Simulation summary

NpSi3 (space group P4/mmm), Ti substituting for Np, 1 in 8; optB88-vdW; density of states within about 0.4 eV of the Fermi level 1.069 states/eV per atom; spin polarisation near the Fermi level 9.45 %; net spin moment of the cell 2.916 μB; largest spin moment on one atom 2.589 μB
L12 VPd3, Pb replacing vanadium, 25% Pb; r²SCAN-L (remark: not the ground state); density of states within about 0.4 eV of the Fermi level 0.823 states/eV per atom; spin polarisation near the Fermi level 59.61 %; net spin moment of the cell 3.999 μB; largest spin moment on one atom 1.430 μB